First-principles data

Task: estimate the SevenNet-0 (machine-learned potential) result for Mg2Nb2Se7 in #12.
Answer: bulk modulus B 33 GPa

Task: estimate the PET-OMat-S (machine-learned potential) result for InGa3P2Sb2 in #160.
Answer: bulk modulus B 49 GPa

Task: estimate the PBEsol result for ScTi2PtN in #140.
Answer: bulk modulus B 190 GPa

Task: estimate the PET-MAD-S 1.6 (machine-learned potential) result for Na2Li2BaP2 in #166.
Answer: bulk modulus B 35 GPa

Q: What does PBEsol give for Cu2IrZn in #123?
A: The bulk modulus B is 204 GPa.

Q: What does MACE-MPA-0 (machine-learned potential) give for TiCu2Ag in #99?
A: The bulk modulus B is 106 GPa.

Q: What does PET-OMat-S (machine-learned potential) give for MgZrIrCu in #216?
A: The bulk modulus B is 132 GPa.

Q: What does PBEsol give for TaV2Ru in #216?
A: The bulk modulus B is 242 GPa.

Task: estimate the PET-MAD-S 1.6 (machine-learned potential) result for VWRh6 in #123.
Answer: bulk modulus B 249 GPa

Q: What does PET-OMAD-S (machine-learned potential) give for Hg6ZnS2Se5 in #160?
A: The bulk modulus B is 53 GPa.

Task: estimate the MACE-MPA-0 (machine-learned potential) result for CoIr5 in #123.
Answer: bulk modulus B 360 GPa

Q: What does MACE-MPA-0 (machine-learned potential) give for CaZn2O3 in #71?
A: The bulk modulus B is 123 GPa.

Task: estimate the PET-MAD-S 1.6 (machine-learned potential) result for K2Mg3GeP4 in #21.
Answer: bulk modulus B 26 GPa

Task: estimate the MACE-MPA-0 (machine-learned potential) result for MgRhCuZn in #47.
Answer: bulk modulus B 116 GPa

Task: estimate the PBEsol result for CuInGa4Se8 in #111.
Answer: bulk modulus B 43 GPa

Task: estimate the PET-OMAD-S (machine-learned potential) result for CsLiTeBr6 in P312.
Answer: bulk modulus B 11 GPa